Calculated properties

Within optB88-vdW, Ta₂WCN₂ (Pm) (+3.6% uniaxial strain along [001]) is found to have a density of states within about 0.2 eV of the Fermi level of 0.150 states/eV per atom.
Within PBEsol, MgAl intermetallic (P2/m) (+0.5% uniaxial strain along [001]) is found to have a density of states within about 0.2 eV of the Fermi level of 0.453 states/eV per atom, an energy relative to the unstrained cell of 0.038 meV/atom and a uniaxial stress, positive in tension of 0.271 GPa.
Within LDA, Pt3PdGe2Si2 (Pm) is found to have a density of states within about 0.2 eV of the Fermi level of 0.252 states/eV per atom.
Within PBEsol, Hf₃Zr intermetallic (Pmm2) is found to have a density of states within about 0.2 eV of the Fermi level of 0.832 states/eV per atom and a mean Fermi velocity of 3.253 10⁵ m/s.